Simulation summary

AgEu₂Si₃ (Fddd) by r²SCAN → unscreened Drude plasma frequency ħω_p 1.32 eV, smallest principal Drude plasma energy ħω_p 0.97 eV, lowest plasmon energy 13.47 eV, solar energy absorption of an opaque layer 57 %, daylight transmittance of a 10 nm film 30 %, spectral width of the hyperbolic regime 0.00 eV
FeMnNbTi (F-43m) by r²SCAN → unscreened Drude plasma frequency ħω_p 3.70 eV, lowest plasmon energy 10.50 eV, solar energy absorption of an opaque layer 42 %, daylight transmittance of a 10 nm film 9 %, mean ε2 over 800–2500 nm (interband only, no Drude term) 22
Co₂TbGe₂ (I4/mmm) by r²SCAN → unscreened Drude plasma frequency ħω_p 3.55 eV, lowest plasmon energy 17.79 eV, solar energy absorption of an opaque layer 48 %, daylight transmittance of a 10 nm film 35 %, mean ε2 over 800–2500 nm (interband only, no Drude term) 24
Sn₄PtCa (P2₁/m) by r²SCAN → unscreened Drude plasma frequency ħω_p 4.21 eV, smallest principal Drude plasma energy ħω_p 3.57 eV, lowest plasmon energy 13.60 eV, LSPR quality factor −ε′/ε″ (λ = 633 nm) 0.49, solar energy absorption of an opaque layer 31 %, daylight transmittance of a 10 nm film 20 %
ZnBe₄Pt₅ (P4/mmm) by r²SCAN → unscreened Drude plasma frequency ħω_p 6.68 eV, smallest principal Drude plasma energy ħω_p 6.26 eV, lowest plasmon energy 22.46 eV, LSPR quality factor −ε′/ε″ (λ = 633 nm) 0.34, solar energy absorption of an opaque layer 36 %, daylight transmittance of a 10 nm film 29 %
Ga₂CoSc (Pnma) by r²SCAN → unscreened Drude plasma frequency ħω_p 3.36 eV, smallest principal Drude plasma energy ħω_p 1.76 eV, lowest plasmon energy 14.88 eV, solar energy absorption of an opaque layer 45 %, daylight transmittance of a 10 nm film 22 %, spectral width of the hyperbolic regime 0.00 eV
Sr₂Ba (R-3m) by r²SCAN → unscreened Drude plasma frequency ħω_p 1.74 eV, lowest plasmon energy 4.82 eV, width of the transparency window above the plasmon 0.00 eV, LSPR quality factor −ε′/ε″ (λ = 633 nm) 0.51, solar energy absorption of an opaque layer 44 %, daylight transmittance of a 10 nm film 45 %
SnIn₂BiTe₄ (P2/m) by r2SCAN+rVV10 → unscreened Drude plasma frequency ħω_p 3.83 eV, lowest plasmon energy 14.16 eV, LSPR quality factor −ε′/ε″ (λ = 633 nm) 0.29, solar energy absorption of an opaque layer 36 %, daylight transmittance of a 10 nm film 15 %, spectral width of the hyperbolic regime 0.00 eV
Pt₆Sr₂SiP (R-3m) by r²SCAN → unscreened Drude plasma frequency ħω_p 3.66 eV, smallest principal Drude plasma energy ħω_p 2.34 eV, solar energy absorption of an opaque layer 46 %, daylight transmittance of a 10 nm film 28 %, spectral width of the hyperbolic regime 0.00 eV, mean ε2 over 800–2500 nm (interband only, no Drude term) 28
Ta₃LaBa₄O₁₂ (Im-3m) by r²SCAN → unscreened Drude plasma frequency ħω_p 3.00 eV, lowest plasmon energy 1.38 eV, width of the transparency window above the plasmon 0.00 eV, solar energy absorption of an opaque layer 73 %, daylight transmittance of a 10 nm film 96 %, mean ε2 over 800–2500 nm (interband only, no Drude term) 0.69
ScCa (P4/nmm) by r²SCAN → unscreened Drude plasma frequency ħω_p 2.57 eV, smallest principal Drude plasma energy ħω_p 1.38 eV, lowest plasmon energy 10.54 eV, LSPR quality factor −ε′/ε″ (λ = 633 nm) 0.93, solar energy absorption of an opaque layer 38 %, daylight transmittance of a 10 nm film 48 %
IrScSi₂ (Pnma) by r²SCAN → unscreened Drude plasma frequency ħω_p 2.54 eV, smallest principal Drude plasma energy ħω_p 1.14 eV, lowest plasmon energy 19.89 eV, solar energy absorption of an opaque layer 52 %, daylight transmittance of a 10 nm film 20 %, spectral width of the hyperbolic regime 0.05 eV
Sr3Pd2Pt7 (R-3m) by r²SCAN → unscreened Drude plasma frequency ħω_p 3.40 eV, smallest principal Drude plasma energy ħω_p 1.71 eV, LSPR quality factor −ε′/ε″ (λ = 633 nm) 0.40, solar energy absorption of an opaque layer 37 %, daylight transmittance of a 10 nm film 22 %, spectral width of the hyperbolic regime 0.00 eV
NbGeSb (P4/nmm) by r²SCAN → unscreened Drude plasma frequency ħω_p 2.23 eV, smallest principal Drude plasma energy ħω_p 2.06 eV, lowest plasmon energy 18.65 eV, solar energy absorption of an opaque layer 51 %, daylight transmittance of a 10 nm film 18 %, spectral width of the hyperbolic regime 0.00 eV
Cu₁₀YSr (Pmmm) by r²SCAN → unscreened Drude plasma frequency ħω_p 5.32 eV, smallest principal Drude plasma energy ħω_p 3.89 eV, lowest plasmon energy 7.52 eV, LSPR quality factor −ε′/ε″ (λ = 633 nm) 0.93, solar energy absorption of an opaque layer 28 %, daylight transmittance of a 10 nm film 41 %
Rh₄HfLa₂As₃ (P-4m2) by r²SCAN → unscreened Drude plasma frequency ħω_p 1.86 eV, smallest principal Drude plasma energy ħω_p 1.63 eV, lowest plasmon energy 15.02 eV, solar energy absorption of an opaque layer 52 %, daylight transmittance of a 10 nm film 28 %, spectral width of the hyperbolic regime 0.00 eV
Ba2In2Al (C2/m) by r²SCAN → unscreened Drude plasma frequency ħω_p 2.35 eV, smallest principal Drude plasma energy ħω_p 1.41 eV, lowest plasmon energy 9.79 eV, solar energy absorption of an opaque layer 50 %, daylight transmittance of a 10 nm film 27 %, spectral width of the hyperbolic regime 0.00 eV
Al₃Pd₂Eu (P6/mmm) by r²SCAN → unscreened Drude plasma frequency ħω_p 3.94 eV, smallest principal Drude plasma energy ħω_p 3.57 eV, lowest plasmon energy 14.08 eV, LSPR quality factor −ε′/ε″ (λ = 633 nm) 0.71, solar energy absorption of an opaque layer 34 %, daylight transmittance of a 10 nm film 36 %
InK₆O₄ (P6₃mc) by r²SCAN → unscreened Drude plasma frequency ħω_p 1.29 eV, smallest principal Drude plasma energy ħω_p 0.49 eV, lowest plasmon energy 1.16 eV, interband absorption onset energy 3.74 eV, width of the transparency window above the plasmon 2.58 eV, solar energy absorption of an opaque layer 78 %
Bi₂VHf₄ (I4/mcm) by r²SCAN → unscreened Drude plasma frequency ħω_p 2.18 eV, smallest principal Drude plasma energy ħω_p 1.44 eV, lowest plasmon energy 15.91 eV, solar energy absorption of an opaque layer 49 %, daylight transmittance of a 10 nm film 17 %, spectral width of the hyperbolic regime 0.00 eV
Ca2YRh9 (R-3m) by r²SCAN → unscreened Drude plasma frequency ħω_p 3.53 eV, smallest principal Drude plasma energy ħω_p 2.53 eV, lowest plasmon energy 9.88 eV, LSPR quality factor −ε′/ε″ (λ = 633 nm) 0.47, solar energy absorption of an opaque layer 31 %, daylight transmittance of a 10 nm film 18 %
La2Rh5Zn2Bi (P4/mbm) by r²SCAN → unscreened Drude plasma frequency ħω_p 3.50 eV, smallest principal Drude plasma energy ħω_p 2.90 eV, lowest plasmon energy 11.03 eV, solar energy absorption of an opaque layer 47 %, daylight transmittance of a 10 nm film 23 %, spectral width of the hyperbolic regime 0.00 eV
Au4BiSb (F-43m) by r²SCAN → unscreened Drude plasma frequency ħω_p 4.70 eV, lowest plasmon energy 11.57 eV, solar energy absorption of an opaque layer 41 %, daylight transmittance of a 10 nm film 17 %, mean ε2 over 800–2500 nm (interband only, no Drude term) 35
Ga₉ZrSc₂ (P4/mmm) by r²SCAN → unscreened Drude plasma frequency ħω_p 6.32 eV, smallest principal Drude plasma energy ħω_p 6.26 eV, lowest plasmon energy 14.80 eV, LSPR quality factor −ε′/ε″ (λ = 633 nm) 0.10, solar energy absorption of an opaque layer 32 %, daylight transmittance of a 10 nm film 13 %